{"compound": "Cu3Al", "space_group": "Pmmn", "system": "free-standing 0.89 nm thick (001) film, with the a axis shorter than b, 8 atomic layers, both faces Al/Cu-terminated and cut 0.77 Å above the next Cu layer, 300 K, current along [100]", "method": "RPBE on rescaled r2SCAN geometries", "remark": "not checked against measurements", "ballistic conductance per width [G₀/nm]": 9.06, "ballistic conductance per cross-sectional area [×10¹⁵ S/m²]": 0.767, "ratio to the bulk's ballistic conductance per area": 0.757, "ratio to the bulk's conductivity (at the same constant relaxation time)": 0.710}
{"compound": "platinum", "space_group": "Fm-3m", "system": "unsupported 1.13-nm-thick nanosheet with (111) faces, made, 5 atomic layers, with 7.5 H atoms/nm² adsorbed in an ordered layer on the top face, 300 K, current along [1-21]", "method": "DFT-PBEsol", "remark": "not checked against measurements", "ballistic conductance per width (Fermi level shifted by -0.2 eV) [G₀/nm]": 25.1, "ballistic conductance per width (Fermi level shifted by -0.1 eV) [G₀/nm]": 26.3, "ballistic conductance per width (Fermi level shifted by +0.1 eV) [G₀/nm]": 20.2, "ballistic conductance per width (Fermi level shifted by +0.2 eV) [G₀/nm]": 18.2}
{"compound": "niobium arsenide", "space_group": "I41md", "system": "unsupported 1.13-nm-thick nanosheet with (112) faces, made, 10 atomic layers, unlike faces with the top one Nb-terminated, with 3.2 H atoms/nm² adsorbed in an ordered layer on the top face, 300 K, current along [1-10]", "method": "RPBE on rescaled r2SCAN geometries", "remark": "not checked against measurements; functionals differ widely on its moments; a lower magnetic state may have been missed", "ballistic conductance per width [G₀/nm]": 2.14, "ballistic conductance per cross-sectional area [×10¹⁵ S/m²]": 0.145, "ratio to the bulk's ballistic conductance per area": 2.41, "ratio to the bulk's conductivity (at the same constant relaxation time)": 0.612, "share of the ballistic conductance in the majority spin channel [%]": 57, "ratio to the clean film's ballistic conductance (along the same crystal direction)": 1.10}
{"compound": "OsAl", "space_group": "Pm-3m", "system": "unsupported 0.64-nm-thick nanosheet with (110) faces, made, 3 atomic layers, 300 K, current along [1-10]", "method": "PBEsol + non-self-consistent spin-orbit coupling on rescaled r2SCAN geometries", "remark": "not checked against measurements", "ballistic conductance per width (Fermi level shifted by -0.2 eV) [G₀/nm]": 7.28, "ballistic conductance per width (Fermi level shifted by -0.1 eV) [G₀/nm]": 7.75, "ballistic conductance per width (Fermi level shifted by +0.1 eV) [G₀/nm]": 7.04, "ballistic conductance per width (Fermi level shifted by +0.2 eV) [G₀/nm]": 6.49}
{"compound": "Mo3Al", "space_group": "Pm-3n", "system": "free-standing 0.61 nm thick (110) film, 7 atomic layers, both faces Mo-terminated and cut 0.87 Å above the next Al layer, 300 K, current along [001]", "method": "RPBE on rescaled r2SCAN geometries", "remark": "not checked against measurements; functionals differ widely on its moments", "ballistic conductance per width (Fermi level shifted by -0.2 eV) [G₀/nm]": 5.42, "ballistic conductance per width (Fermi level shifted by -0.1 eV) [G₀/nm]": 6.87, "ballistic conductance per width (Fermi level shifted by +0.1 eV) [G₀/nm]": 8.21, "ballistic conductance per width (Fermi level shifted by +0.2 eV) [G₀/nm]": 7.19}
{"compound": "zirconium trialuminide", "space_group": "I4/mmm", "system": "unsupported 0.71-nm-thick nanosheet with (110) faces, made, D023 structure, 5 atomic layers, both faces Al-terminated, 300 K, current along [1-1-1]", "method": "PBEsol + non-self-consistent spin-orbit coupling on rescaled r2SCAN geometries", "remark": "not checked against measurements", "ballistic conductance per width (Fermi level shifted by -0.2 eV) [G₀/nm]": 4.91, "ballistic conductance per width (Fermi level shifted by -0.1 eV) [G₀/nm]": 4.94, "ballistic conductance per width (Fermi level shifted by +0.1 eV) [G₀/nm]": 3.89, "ballistic conductance per width (Fermi level shifted by +0.2 eV) [G₀/nm]": 3.31}
{"compound": "ScAl", "space_group": "Pm-3m", "system": "unsupported 1.19-nm-thick nanosheet with (110) faces, made, 5 atomic layers, 300 K, current along [001]", "method": "PBEsol on rescaled r2SCAN geometries", "remark": "not checked against measurements", "ballistic conductance per width [G₀/nm]": 6.46, "ballistic conductance per cross-sectional area [×10¹⁵ S/m²]": 0.423, "ratio to the bulk's ballistic conductance per area": 1.14, "ratio to the bulk's conductivity (at the same constant relaxation time)": 1.00}
{"compound": "ditantalum silicide", "space_group": "I4/mcm", "system": "unsupported 0.29-nm-thick nanosheet with (110) faces, made, 3 atomic layers, both faces Ta-terminated and cut 0.75 Å above the next Si layer, 300 K, current along [1-1-1]", "method": "DFT-r2SCAN", "remark": "not checked against measurements; the relaxation wasn't fully converged; magnetic here, unlike the bulk, perhaps spuriously; functionals differ widely on its moments", "ballistic conductance per width (Fermi level shifted by -0.2 eV) [G₀/nm]": 4.04, "ballistic conductance per width (Fermi level shifted by -0.1 eV) [G₀/nm]": 3.82, "ballistic conductance per width (Fermi level shifted by +0.1 eV) [G₀/nm]": 3.54, "ballistic conductance per width (Fermi level shifted by +0.2 eV) [G₀/nm]": 3.50}